First-principles data

Task: estimate the RPBE on r2SCAN geometries result for Ir substituting for Ni in NiAl (Pm-3m, cubic) (rich limits set by the pure elements or spontaneous vacancies, ignoring other compounds) (remark: not checked against measurements).
Answer: heat of solution of bulk iridium at the Ni-rich limit -0.42 eV and heat of solution of bulk iridium at the Al-rich limit -1.46 eV

Q: What does GGA-PBEsol give for Ge at the Σ3 (110) twist grain boundary in bcc Mo (one solute atom per 0.84 nm²) (remark: only its sign in r2SCAN was checked against measurements)?
A: The Rice-Wang change in work of separation per solute atom, solute at its most stable site on either fracture surface (negative if embrittling) is -1.39 eV.

Q: What does RPBE//rev-vdW-DF2 give for Al(CH3)3Cl* → Al(CH3)2Cl* + CH3* on the Al/Cu-terminated θ-CuAl2(101) surface?
A: The intrinsic activation energy of the surface step, from the adsorbed reactant is 0.03 eV.

Q: What does LAK on r2SCAN geometries give for a Ga atom (bonded to 4 O; 3.65 Å from the defect) at an O vacancy (charge 0; the missing O was bonded to 2 Ga and 1 Zn; nearest metals Ga at 1.2 Å, Ga at 1.6 Å, Zn at 2.5 Å, Ga at 3.1 Å and Ga at 3.3 Å) in amorphous gallium-zinc oxide (5:1 Ga:Zn) (remark: such values missed their lab check; a learned potential made the glass)?
A: The ⁷¹Ga quadrupolar coupling constant C_Q is -22.2 MHz.

Q: What does r2SCAN ΔSCF on r2SCAN+rVV10 geometries give for an O atom (in CHO2, which has no bond to the surface; bonded to C; accepting 2 H bonds from N; one of 2 alike) of reacted HCOOH (split into CHO2 (with no bond to the surface) and H (on N)) on GaN(0001) slab with a mixed top termination of 75% Ga–NH2 and 25% Ga–NH3 (coverage 0.95 per nm²) (remark: its lab check passed, but had no case like this; the slab has an unscreened polarization field; the slab's own field lowers the top's lines by roughly 0.2 eV against the substrate's; other products may be lower)?
A: The binding energy Eb of the oxygen 1s level with respect to the vacuum level of the surface without adsorbates (calibrated to one measured line) is 534.80 eV.

Task: estimate the r²SCAN result for a Ga atom (with a share of the trapped electrons; neighbours O at 1.85, 1.92 and 2.05 Å; nearest metal Zn at 2.43 Å; 1.71 Å from the defect) at an O vacancy (charge 0; the missing O was bonded to 2 Ga and 1 Zn; nearest metals Ga at 1.7 Å, Zn at 1.7 Å, Ga at 2.4 Å, Ga at 3.2 Å and Ga at 3.5 Å) in amorphous gallium-zinc oxide (2:1 Ga:Zn) (remark: a learned potential made the glass).
Answer: s-electron gain inside the atomic sphere vs. the same atom with no defect 0.14

Q: What does B3LYP-D4/C-PCM give for the fourth intermediate in the aqueous cleavage of the Si-N bond of Si(NH2)F2-N(SiH3)2 (a cluster model of silicon nitride) by HF with HCl (3 further explicit waters, etchant at 1 mol/L, its parts already together, associative path; at this point: adduct)?
A: The length of the Si–N bond to the leaving group is 1.965 angstrom, the length of the new Si-O bond is 1.749 angstrom and the bond angle between the newly attached and departing groups is 92 deg.

Q: What does RPBE give for a 6-atom Mg cluster on bare TiC(100) (lowest form found, unreacted with the surface) (remark: the same calculation in r2SCAN+rVV10 missed its lab check; a larger cell may hold a lower, longer shape)?
A: The binding energy per atom relative to isolated adatoms (positive = bound) is 0.65 eV, the ΔE for detaching one adatom to infinite separation on the surface is 1.03 eV, the energy per atom relative to the bulk metal is 0.22 eV, the mean adsorption energy per atom relative to free atoms (positive = exothermic) is 1.12 eV, the energy cost of dividing into two surface-bound clusters with 4 and 2 atoms is 0.96 eV and the energy cost of dividing into two surface-bound clusters with 3 and 3 atoms is 1.10 eV.

Q: What does PBE0-D3(BJ)//ωB97X-D3(BJ) give for gaseous Rh(N(CH3)2)F5 (remark: spin-contaminated)?
A: The energy of the quartet relative to the doublet is 21.8 kJ/mol.

Task: estimate the ωB97M-V/C-PCM//B3LYP-D4 result for the reaction of HF with Zr(OH)3(OSiF3) in water to give SiF4 and Zr(OH)4 (undissociated molecules at 1 mol/L in pure water, no explicit solvent) (remark: checked against only a few measurements).
Answer: ΔG at 25 °C 12.9 kJ mol⁻¹

Task: estimate the LAK on r2SCAN geometries result for an O atom (bonded to 3 In; 3.99 Å from the defect) at an O vacancy holding one H (charge -1; as H on metal; the missing O was bonded to 3 In; nearest metals In at 1.8 Å, In at 2.0 Å, In at 3.0 Å, In at 3.5 Å and Zn at 3.5 Å) in amorphous indium-zinc oxide (2:1 In:Zn) (remark: such values missed their lab check; a learned potential made the glass; it may ionize in a larger cell; metals trap two of the electrons, and in HSE06 such forms are almost never as stable as charge +1; includes a lasting rearrangement of the glass).
Answer: ¹⁷O quadrupolar coupling constant C_Q 5.02 MHz

Task: estimate the r2SCAN+rVV10 with HSE06 band edges result for As substituting for Pb in B1 PbSe (in the growth that favours it most, with chemical potentials relative to the elements of 0 eV for As and -1.1 eV for Pb) (remark: not checked against measurements).
Answer: ΔEf(q = +1) with the Fermi energy at the VBM 0.35 eV, ΔEf(q = -1) with the Fermi energy at the VBM 2.10 eV and formation energy with the Fermi level at midgap 0.71 eV

Q: What does HSE06 ΔSCF on r2SCAN geometries give for the metal atom (of those within 4 Å) whose 1s level changes most at an O vacancy (charge +2) in amorphous InGaZnO4 quenched at 3 K/ps (remark: not checked against measurements; a learned potential made the glass; without the cell's charged background, about 0.2 eV higher per unit of positive charge; some sites aren't minima in HSE06; most sites include a lasting rearrangement of the glass)?
A: The average Ga 2p chemical shift at 11 gallium sites from the mean gallium binding energy in the defect-free film is 0.60 eV, the minimum Ga 2p core-level binding-energy shift over 11 Ga sites (relative to the Ga mean in the defect-free film) is -0.46 eV, the ΔBE(Ga 2p) relative to the Ga mean in the defect-free film (max of 11 Ga sites) is 1.76 eV, the mean shift in Ga 2p core-electron binding energy (ΔCEBE) across the 4 sites whose first coordination shell is 3 O, measured from the Ga average in the defect-free film is 1.23 eV and the mean shift in Ga 2p core-electron binding energy (ΔCEBE) across the 5 sites whose first coordination shell is 4 O, measured from the Ga average in the defect-free film is 0.12 eV.

Q: What does rev-vdW-DF2 give for AlH2Br on aluminum-terminated D0₂₃-structured ZrAl3(110)?
A: The ΔE_ZPE upon adsorption is 0.05 eV, the net atoms-in-molecules (AIM) charge of the adsorbate is -1.19 e, the work function shift on adsorption at 1 adsorbate per 1.47 nm² is 0.37 eV and the wavenumber of the stiffest harmonic adsorbate mode is 1283 cm-1.

Q: What does r²SCAN give for an O atom (bonded to 2 In, 1 Ga and 1 Zn; 3.23 Å from the defect) at interstitial H (charge -1; as H on metal; nearest metals In at 1.8 Å, In at 1.9 Å, Zn at 2.8 Å, Ga at 2.9 Å and Zn at 3.2 Å) in amorphous In-Ga-Zn-O (In:Ga:Zn = 5:1:3) (remark: not checked against measurements; a learned potential made the glass; usually not the lowest form at this charge; without the cell's charged background, about 0.2 eV higher per unit of positive charge; with the core hole its sign may differ)?
A: The initial-state ΔBE(O 1s) vs. the O mean in the defect-free film is -0.22 eV and the O 1s binding energy shift without final-state effects, relative to the same atom in the absence of the defect is -0.24 eV.

Task: estimate the r²SCAN result for brittle cleavage along a (001) sheet of Re solutes occupying Mo lattice sites in MoSi2 (I4/mmm, tetragonal) (C11b structure, 2.44 Re per nm² or 1 per 4 primitive cells of the plane, neutral cell, cut between atomic planes 1.33 Å apart, with Si outermost on both sides).
Answer: unrelaxed separation energy at an opening displacement of 2.2 Å 4.632 J/m^2 and unrelaxed cleavage energy at full separation 4.971 J/m^2

Q: What does r2SCAN+rVV10//rev-vdW-DF2 give for CO adsorbed on Al-terminated RuAl(100) precovered with 11.2 CO per nm² (1.07 nm² cell) (remark: the same calculation in rev-vdW-DF2 missed its lab check on clean surfaces)?
A: The chemisorption or physisorption energy (negative if bound) is -0.08 eV.

Task: estimate the harmonic transition-state theory on optB88-vdW//rev-vdW-DF2 result for the reaction AlH3(N(CH3)3)* → AlH2(N(CH3)3)* + H* on Al/Sc-terminated Al3Sc(111) precovered with 3.4 N(CH3)2 per nm² (1.16 nm² cell) (remark: the same calculation in rev-vdW-DF2 missed its lab check on clean surfaces' barriers; the layer rearranges into a higher form than its reference, and a lower one may exist; may be too fast, as any rise to the separated fragments isn't counted).
Answer: log10 of the reactive sticking probability at 300 °C, assuming no blocking by the layer -0.7

Q: What does LC-ωPBE-D3(BJ)/SMD//B3LYP-D4 give for the HF-assisted hydrolysis of the Si–Si bond in the silicon cluster model Si(SiH3)(OH)2-SiH3 in aqueous solution (3 further explicit waters, etchant at 1 mol/L, direct path with no adduct) (remark: this method missed its lab check)?
A: The Gibbs free energy of the reactant complex relative to the separated reactants at 25 °C is 19.5 kJ mol⁻¹.

Task: estimate the r2SCAN+rVV10 result for the reaction HF(g) → F(surface) + 1/2 H2(g) on F adsorbed on clean Ir(100), coverage 27.2 nm⁻² (1.18 nm² cell) (remark: this method missed its lab check; a rebuilt layer, which a real surface needn't reach).
Answer: mean energy change of the reaction on going from zero to this coverage 0.51 eV

Q: What does HSE06+D3(BJ) give for an O dangling bond (backed by one Al and one H) with added H near the interface of amorphous Al2O3 on monolayer WSe2 (0.8 Å into the amorphous Al2O3 from interface 2) (remark: one site in one model; a lower structure may be missing; not checked against measurements)?
A: The H binding energy vs. the free atom, positive when bound, EF at the 1L-WSe2 VBM is 4.19 eV, the atomic H binding energy (positive if bound), EF at mid-gap of single-layer WSe2 is 3.32 eV and the energy released on binding a free H atom, Fermi level at the conduction band minimum of monolayer WSe2 is 2.44 eV.

Q: What does binary-encounter-Bethe (BEB) theory on G0W0 levels//ωB97X-D3(BJ) give for gaseous ZrCp(OH)3 (name: (cyclopentadienyl)trihydroxozirconium) (remark: not checked against measurements)?
A: The total electron-impact ionization cross section at 70 eV is 22.7 Å², the total electron-impact ionization cross section at 100 eV is 22.4 Å², the total electron-impact ionization cross section at 200 eV is 18.2 Å², the total electron-impact ionization cross section at 500 eV is 10.9 Å² and the total electron-impact ionization cross section at 1000 eV is 6.68 Å².

Task: estimate the rev-vdW-DF2 result for Rh(acac)(cod) adsorbed on Rh(111) precovered with 4.5 C2H5 per nm² (1.57 nm² cell, acac: acetylacetonate, cod: 1,5-cyclooctadiene).
Answer: longest intra-adsorbate C-C bond length 1.54 angstrom, internal Rh-O bond length of the adsorbate 2.05 angstrom, internal C-O bond length of the adsorbate 1.28 angstrom and maximum Rh-C bond length within the adsorbate 2.12 angstrom

Task: estimate the ωB97M-V//r2SCAN+rVV10 result for SF6 precursor or reactant on an unpassivated β-Si3N4(0001) surface (coverage 0.67 per nm², intact) (remark: not checked against measurements; the surface is metastable, as it has a lower form; at best metastable, as a reacted form is lower in r2SCAN+rVV10).
Answer: E_slab+ads − E_slab − E_ads,free -0.45 eV

Task: estimate the r²SCAN result for Na substituting for vanadium in V2N (P-31m, trigonal) (rich limits set by the pure elements or spontaneous vacancies, ignoring other compounds) (remark: not checked against measurements).
Answer: heat of solution of bulk sodium at the V-rich limit 3.42 eV and heat of solution of bulk sodium at the N-rich limit 1.77 eV

Task: estimate the rev-vdW-DF2 result for CCCHCC_ad on the CoAl(110) facet terminated by both Al and Co in the presence of 14.3 preadsorbed aluminum atoms per nm² (0.91 nm² cell) (remark: the surface itself rearranges).
Answer: net atoms-in-molecules (AIM) charge of the adsorbate -3.81 e, change in work function due to adsorption 0.27 eV and wavenumber of the stiffest harmonic adsorbate mode 3102 cm-1

Task: estimate the r2SCAN on r2SCAN+rVV10 geometries result for the reaction W-O + HCl → W-Cl + H-O of one molecule with one W-O bond in non-crystalline WO3 (at one 1.7 Å bond picked for a low transition state, with the attacked W bonded to 5 O, and the leaving O to 1 W) (remark: barely checked against measurements; a learned potential made the glass; other bonds change too; its cells are open ones, with large voids; probably about 0.2 eV too low, to judge by coupled cluster on molecules; the search is unsure in glasses with a metal; the attacked bond doesn't fully break).
Answer: TS energy (relative to the isolated molecule and bare glass) 0.02 eV and transition-state energy above the molecule's lowest state beside the bond 0.24 eV

Task: estimate the RPBE//r2SCAN+rVV10 result for the reaction O-H* + Hf(NEtMe)4 → O-Hf(NEtMe)3* + HNEtMe (first ligand exchange) on Cl-treated α-Al2O3(0001) with 5.1 terminal Cl and 5.1 μ-OH per nm² (1.37 nm² cell) (remark: not checked against measurements; other bonds change too).
Answer: reaction energy from separated reactants to separated products 0.75 eV, energy of the adsorbed products relative to the separated reactants, before desorption 1.64 eV and desorption energy of the gaseous product -0.89 eV

Task: estimate the DD-PBE0 on HSE06 geometries result for interstitial H next to B substituting for Si in HfSiO4 (I41/amd, tetragonal) (charge +1, spin 1/2, about C1 symmetry).
Answer: integrated spin density summed over all B sites -0.01 electrons, integrated spin density summed over all H sites 0.00 electrons, integrated spin density summed over all Hf sites -0.01 electrons, integrated spin density summed over all O sites 1.03 electrons and integrated spin density summed over all Si sites 0.00 electrons

Task: estimate the rev-vdW-DF2 result for an ordered monolayer of the phosphonic acid C4H11O3P (R-PO(OH)2 → RPO3H* + H*, R = butyl, H* on a surface anion) on bare tetragonal SrTiO3(001), SrO-ended (4.95 molecules per nm², 3 per cell) (remark: this kind of calculation missed its lab check; such changes were mostly too negative).
Answer: Φ_coated − Φ_uncoated (step in E_vac at zero band bending) 1.96 eV

Q: What does GGA-PBEsol give for rock salt AlN with Ga on 4.17% of the cation sites and Gd on 4.17% of the cation sites (stress-free, one quasi-random Al44Ga2Gd2N48 cell) (remark: the same calculation in HSE06 missed its lab check; 4f levels left out)?
A: The calculated bandgap (counting any defect levels) is 3.59 eV.

Q: What does r²SCAN give for a Ga atom (bonded to 4 O; 3.70 Å from the defect) at an O vacancy holding two H (charge 0; as two H on metals; the missing O was bonded to 2 In and 2 Zn; nearest metals Zn at 1.8 Å, In at 2.2 Å, In at 2.4 Å, Zn at 2.6 Å and Ga at 3.3 Å) in amorphous In-Ga-Zn-O (In:Ga:Zn = 1:1:2) (remark: such values missed their lab check; a learned potential made the glass)?
A: The ⁷¹Ga quadrupolar coupling constant C_Q is -22.5 MHz and the electric field gradient asymmetry parameter is 0.46.